Computed values

Compound & Space group & Case & Functional & Remark & Result \\
\hline
amorphous In-Ga-Zn oxide (In:Ga:Zn = 3:2:1) & - & O atom (bonded to 3 In and 1 Ga; 2.56 Å from the defect) at an O vacancy with one H 2.3 Å away (charge -1; as H on metal; the missing O was bonded to 2 In and 2 Ga; the metals nearest to the vacant site are In at 1.8 Å, Ga at 2.2 Å, In at 2.4 Å, Ga at 2.4 Å and In at 2.8 Å) & HSE06 on r2SCAN geometries & such values missed their lab check; a learned potential made the glass; metals trap two of the electrons, and in HSE06 such forms are almost never as stable as charge +1 & nuclear quadrupole coupling constant C_Q of ¹⁷O 1.92 MHz \\
amorphous-phase TiSi$_{2}$O$_{6}$ & - & reaction Si-O + NH3 → Si-NH2 + H-O of one molecule with one Si-O bond, at one 1.61 Å bond picked as typical, with the attacked Si bonded to 4 O, and the leaving O to 2 Si at an angle of 134° to the bond & PBE0-D3(BJ) on r2SCAN+rVV10 geometries & a learned potential made the glass; the attacked bond doesn't fully break & calculated electronic gap of the cell at k = 0 in the transition state (TS) 5.51 eV; calculated zone-center band gap of the reacted supercell 5.81 eV \\
Ru(CH2CHCH2)2(cod) adsorbed on Ru(0001) precovered with 7.5 O per nm² & - & 1.59 nm² cell, cod: 1,5-cyclooctadiene & rev-vdW-DF2 & this method missed its lab check on clean surfaces & adsorption energy (negative values indicate binding) -1.50 eV \\
bulk BaF2 & Fm-3m & etch reaction BaF2(s) + NH3(g) → BaF2(NH3)(g) & rev-vdW-DF2//r2SCAN+rVV10 & only r2SCAN+rVV10 has a lab check's verdict & net reaction energy per atom removed 3.03 eV \\